Computed values

At the r2SCAN+D3(BJ) level, Cs2K2OI2 [I4/mmm] shows an effective mass of electrons of 0.36 m_0.
According to PBEsol, Ba6GeO8 [Fm-3m] has an effective mass of electrons of 0.39 m_0.